Simulation summary

formula & symmetry & system & method & remark & result \\
\hline
HfSSe & C2/m, No. 12 & - & rev-vdW-DF2 & - & harmonic mean of the directional hole effective masses 0.303 m₀ \\
Ge3SiO8 & C2 & - & r2SCAN & - & harmonic mean of the directional hole effective masses 2.693 m₀ \\
GeSc4Te7 & P-3m1 & - & LDA & - & harmonic mean of the directional hole effective masses 0.388 m₀ \\
CuInCl4 & P2/m & - & PBE+D3(BJ) & doubtful & harmonic mean of the directional hole effective masses 4.101 m₀ \\
InAl3N4 & P3m1, No. 156 & - & LDA & - & harmonic mean of the directional hole effective masses 0.684 m₀ \\
Al2SeS & P-6m2, No. 187 & - & LDA & - & harmonic mean of the directional hole effective masses 0.475 m₀ \\
Pb2SnTiO6 & Pmm2, No. 25 & - & PBE & doubtful & harmonic mean of the directional hole effective masses 0.688 m₀ \\
InGa3Se4 & Cm, No. 8 & uniaxially strained by +1.5% along [100] & PBE+D3 & - & harmonic mean of the directional hole effective masses 0.212 m₀ \\
thortveitite-type Y2Si2O7 & - & - & rev-vdW-DF2 & doubtful & harmonic mean of the directional hole effective masses 2.552 m₀ \\
Na3H6TaO7 & R3, No. 146 & - & LDA & doubtful & harmonic mean of the directional hole effective masses 4.746 m₀ \\
Al2BiSe4 & P4/nnc, No. 126 & using the Ga2BiSe4 cell parameters & LDA & - & harmonic mean of the directional hole effective masses 0.683 m₀ \\
Ni2TiO4 & Fd-3m, No. 227 & - & r2SCAN & - & harmonic mean of the directional hole effective masses 1.587 m₀; largest local magnetic moment (spin contribution) 1.628 μ_B \\